Task: estimate the LDA result for monoclinic In2Al5GaTe2Se2S4 (space group Cm, no. 8) (remark: doubtful: it includes the strain energy of another functional's geometry).
Answer: energy of mixing from In2Al5GaTe4S4 and In2Al5GaSe4S4 in the Cm structure 0.159 meV/atom